Calculated properties

HSE06-D3(BJ)//r²SCAN+rVV10 gives the reaction MoO2Cl2 → MoO2Cl* + Cl* at a full inhibitor layer of 3-hexyne (bound by hexyne + H* → C6H11*; 2.5 per nm²), less one molecule per cell, on non-crystalline HfO$_{2}$ with 6.7 surface OH groups per square nanometer (1.19 nm² cell) (remark: not checked against measurements; in the adsorbed product the ligand only bridges to the surface; one patch of a glass that a learned potential made) a reaction energy (from the separated reactants to the adsorbed products) of -1.72 eV.